Simulation summary

With WC, we obtain for YLu2Ni3In3 in Amm2 (remark: doubtful: it includes the strain energy of another functional's geometry) a ΔE_mix vs. P-62m YNiIn and P-62m LuNiIn of 1.662 meV atom⁻¹.